Computed values

| Crystal | Method | Remark | Result |
|---|---|---|---|
| Ge$_{10}$P$_{5}$Te$_{7}$Se$_{78}$ glass (at.%) | r2SCAN+rVV10 | a learned potential made the glass; this method failed its lab check; its conductivities tend to be low | vibrational thermal conductivity at 600 K in the Allen–Feldman model 0.128 W/mK |
| amorphous Sn59Al25Ga16 oxide | r2SCAN+rVV10 | a learned potential made the glass; this method failed its lab check; its conductivities tend to be low | vibrational thermal conductivity at 100 K in the Allen–Feldman model 0.426 W/mK; vibrational thermal conductivity at 150 K in the Allen–Feldman model 0.590 W/mK; vibrational thermal conductivity at 200 K in the Allen–Feldman model 0.709 W/mK; vibrational thermal conductivity at 250 K in the Allen–Feldman model 0.795 W/mK; vibrational thermal conductivity at 400 K in the Allen–Feldman model 0.933 W/mK; vibrational thermal conductivity at 500 K in the Allen–Feldman model 0.976 W/mK |
| B$_{49}$H$_{30}$N$_{21}$ glass (2.272 g/cc) | r2SCAN+rVV10 | a learned potential made the glass; this method failed its lab check; its conductivities tend to be low | vibrational thermal conductivity at 600 K in the Allen–Feldman model 1.90 W/mK |
| (Ga$_{2}$O$_{3}$)$_{0.32}$(In$_{2}$O$_{3}$)$_{0.242}$(GeO$_{2}$)$_{0.234}$(SnO$_{2}$)$_{0.203}$ glass | r2SCAN+rVV10 | a learned potential made the glass; this method failed its lab check; its conductivities tend to be low | vibrational thermal conductivity at 100 K in the Allen–Feldman model 0.441 W/mK; vibrational thermal conductivity at 150 K in the Allen–Feldman model 0.584 W/mK; vibrational thermal conductivity at 200 K in the Allen–Feldman model 0.680 W/mK; vibrational thermal conductivity at 250 K in the Allen–Feldman model 0.748 W/mK; vibrational thermal conductivity at 400 K in the Allen–Feldman model 0.853 W/mK; vibrational thermal conductivity at 500 K in the Allen–Feldman model 0.885 W/mK |
| Sb$_{53}$Te$_{22}$Se$_{7}$S$_{18}$ glass (at.%) | r2SCAN+rVV10 | a learned potential made the glass; this method failed its lab check; its conductivities tend to be low | vibrational thermal conductivity at 600 K in the Allen–Feldman model 0.165 W/mK |
| Si$_{74}$N$_{26}$ glass (2.586 g/cc) | r2SCAN+rVV10 | a learned potential made the glass; this method failed its lab check; its conductivities tend to be low | vibrational thermal conductivity at 100 K in the Allen–Feldman model 0.430 W/mK; vibrational thermal conductivity at 150 K in the Allen–Feldman model 0.604 W/mK; vibrational thermal conductivity at 200 K in the Allen–Feldman model 0.713 W/mK; vibrational thermal conductivity at 250 K in the Allen–Feldman model 0.783 W/mK; vibrational thermal conductivity at 400 K in the Allen–Feldman model 0.881 W/mK; vibrational thermal conductivity at 500 K in the Allen–Feldman model 0.909 W/mK |
| (Ta$_{2}$O$_{5}$)$_{0.504}$(SiO$_{2}$)$_{0.496}$ glass | r2SCAN+rVV10 | a learned potential made the glass; this method failed its lab check; its conductivities tend to be low | vibrational thermal conductivity at 100 K in the Allen–Feldman model 0.320 W/mK; vibrational thermal conductivity at 150 K in the Allen–Feldman model 0.424 W/mK; vibrational thermal conductivity at 200 K in the Allen–Feldman model 0.499 W/mK; vibrational thermal conductivity at 250 K in the Allen–Feldman model 0.556 W/mK; vibrational thermal conductivity at 400 K in the Allen–Feldman model 0.664 W/mK; vibrational thermal conductivity at 500 K in the Allen–Feldman model 0.704 W/mK |
| (SiO$_{2}$)$_{0.667}$(Y$_{2}$O$_{3}$)$_{0.213}$(Al$_{2}$O$_{3}$)$_{0.12}$ glass | r2SCAN+rVV10 | a learned potential made the glass; this method failed its lab check; its conductivities tend to be low | vibrational thermal conductivity at 100 K in the Allen–Feldman model 0.408 W/mK; vibrational thermal conductivity at 150 K in the Allen–Feldman model 0.559 W/mK; vibrational thermal conductivity at 200 K in the Allen–Feldman model 0.663 W/mK; vibrational thermal conductivity at 250 K in the Allen–Feldman model 0.737 W/mK; vibrational thermal conductivity at 400 K in the Allen–Feldman model 0.865 W/mK; vibrational thermal conductivity at 500 K in the Allen–Feldman model 0.910 W/mK |